First-principles data

compound; space group; case; method; theoretical band gap [eV]
L10 VIr; P4/mmm; -; PBEsol+SOC; 0.00
trigonal Pb6SSe4Te; P3m1, #156; +2.4% biaxial strain in the (0001) plane; HSE06; 0.67
tetragonal Mg3Be2SSe4; I-4m2, #119; -; GW (G₀W₀@r2SCAN); 4.38
orthorhombic ordered Ta1.5Nb1.5W2Mo2; Amm2, #38; Amm2 order with 67% unlike pairs; HSE06; 0.00